zinc-blende SiGe, oxygen–oxygen defect pair (O<sub>i</sub>–O<sub>i</sub>), an ordered alloy, charge 0, Cs symmetry, atom: one of the defect's two O, with 1 Si and 1 Ge as neighbours by r²SCAN -> bond angle Si-O-Ge 128 degrees